orthorhombic CaLa3Pt2 (Pmc21) by r2SCAN -> ⟨q_Bader⟩(Ca) 1.27 e, ⟨q_Bader⟩(La) 1.17 e, ⟨q_Bader⟩(Pt) -2.39 e